We ran r2SCAN with spin–orbit coupling on orthorhombic CuKLu2S4 in #63 and found that its spin-splitting energy ΔE (VB) is 0.00 meV, its spin-splitting coefficient α_VB is 0.00 eV Å, its spin-splitting energy ΔE (CB) is 0.00 meV and its conduction band spin splitting parameter α_c is 0.00 eV Å.
We ran r2SCAN+rVV10 on rhombohedral Ga2La2Te in #166 and found that its lanthanum 5d occupation number per atom is 2.1, its lanthanum 4f occupation number per atom is 0.1, its E_F-referenced center of mass of the occupied La 4f partial DOS is -1.88 eV, its gallium 4s occupation number per atom is 1.0, its E_F-referenced center of mass of the occupied Ga 4s partial DOS is -6.41 eV and its gallium 4p occupation number per atom is 2.2.
We ran r²SCAN on Ta2NbGe6 in C222 and found that its bare plasma frequency ω_pl is 3.68 eV, its square root of the mean-square Fermi velocity is 4.36 ×10⁵ m/s, its ρλ is 17.6 ×10⁻¹⁶ Ω m², its ħω_p,min is 3.57 eV, its maximum plasma energy ħω_p is 3.82 eV and its figure of merit ρλ along the optimal transport axis is 16.4 ×10⁻¹⁶ Ω m².
We ran r2SCAN+rVV10 shifted to the HSE06 gap on monoclinic C12H10O12Pb3 in #15 and found that its index of refraction at 22° to the a-axis for a wavelength of 589 nm is 1.84, its 589 nm refractive index for polarization 25° off the c-axis is 1.87 and its refractive index at 589 nm for light polarized along b is 1.89.
When monoclinic AgAu4Pd in #12 is calculated with r²SCAN, the cell volume per atom is 17.1 Å^3/atom.
We ran r²SCAN on tetragonal Ca4FSn2 in #139 and found that its cell volume per atom is 27.5 Å^3/atom.
When BaMg2As2 in Fddd is calculated with HSE, the theoretical minimum direct band gap is 1.44 eV and the theoretical band gap including spin-orbit coupling is 1.39 eV.
When tetragonal AlGa12Mg3 in #123 is calculated with r²SCAN, the absorptive part of the interband relative permittivity at 0.5 eV is 203, the absorptive part of the interband relative permittivity at 0.75 eV is 139, the absorptive part of the interband relative permittivity at 1 eV is 122, the absorptive part of the interband relative permittivity at 1.25 eV is 66, the absorptive part of the interband relative permittivity at 1.5 eV is 36 and the absorptive part of the interband relative permittivity at 2 eV is 20.